Simulation summary

Within evGW0@r2SCAN, an isolated sheet of Pb1 Te2 Zn1 (#156) (1-layer) is found to have a computed energy band gap of 2.6 eV.
Within HISS, the sodium carbodiimide(010) surface (#12) (d<sub>slab</sub> = 9.9 Å) is found to have a computed energy band gap of 4.4 eV.
Hf1 S2 Se1 Sn1 Te1 (#1) was studied in r2SCAN+D3(BJ), where its computed energy band gap equals 0.0 eV.
Ge1 Rh1 Ti1 (#194) was studied in r2SCAN+D3(BJ), where its computed energy band gap equals 0.0 eV.
B2 Ba1 Na2 O6 Sr1 (#8) was studied in QSGW, where its computed energy band gap equals 7.6 eV.
the B1 Fe1 Y1(100) surface (#129) (d<sub>slab</sub> = 7.0 Å) was studied in PBEsol+SOC, where its computed energy band gap equals 0.0 eV.
Within r2SCAN+D3(BJ)-ATM+SOC, Nb3 S4 (#164) is found to have a computed energy band gap of 0.0 eV. As measured, Nb3 S4 (P63/m) has a band gap of 0 eV (a metal, no gap).
Within r2SCAN meta-GGA, the Al1 Pd1 Sr2(11-20) surface (#160) (d<sub>slab</sub> = 8.7 Å) is found to have a computed energy band gap of 0.0 eV.
Within r2SCAN meta-GGA, the Sc2 Sn1 Zn2(100) surface (#127) (d<sub>slab</sub> = 13.6 Å) is found to have a computed energy band gap of 0.0 eV.
the Si4 Sr5(010) surface (#12) (d<sub>slab</sub> = 4.8 Å) was studied in r2SCAN meta-GGA, where its computed energy band gap equals 0.0 eV.
An isolated sheet of Ga2 In2 Se3 Te1 (#6) (thickness of 3 layers) was studied in vdW-DF, where its computed energy band gap equals 0.5 eV.
Within HSE06 hybrid DFT, the Cu1 Ga1 Ni1 Rh1(110) surface (#216) (d<sub>slab</sub> = 4.1 Å) is found to have a computed energy band gap of 0.0 eV.